At the r2SCAN+U level, SrFe₂Se₄O₁₂ in No. 10 shows an effective mass of electrons of 29.00 mₑ.